Calculated properties

Crystal; Symmetry; Theory; ΔH_f [eV atom⁻¹]
Zr2Pt2AlBi; I-42d; DFT-r2SCAN; -1.04